Calculations on substitutional Hf on an Al site near the amorphous HfO2/amorphous Al2O3 interface (z = 0.4 Å into a-Al2O3 (z = 0 at interface 1), bonding neighbors: 5 O) with HSE06 hybrid DFT (remark: one site in one model; not converged with the cell's size; this method missed its lab check; includes rebonding) yield a vertical transition level relative to the a-HfO2 valence band maximum, q = 0 → +1 of 2.54 eV, a lattice relaxation energy following the vertical 0 → +1 transition of 1.91 eV and a configuration-coordinate difference ΔQ between the +1 and 0 charge states of 8.2 amu^½ Å.
With HSE06 hybrid DFT, we obtain for substitutional Nb on an Hf site near the amorphous HfO2/amorphous SiO2 interface (z = 0.2 Å into a-HfO2 (z = 0 at interface 2), bonding neighbors: 7 O) (remark: one site in one model; a metastable level; includes a wider rearrangement of the stack; not converged with the cell's size; this method missed its lab check; includes rebonding) a vertical transition level relative to the a-HfO2 valence band maximum, q = -3 → -2 of 3.04 eV, a lattice relaxation energy following the vertical -3 → -2 transition of 1.05 eV and a configuration-coordinate difference ΔQ between the -2 and -3 charge states of 23.0 amu^½ Å.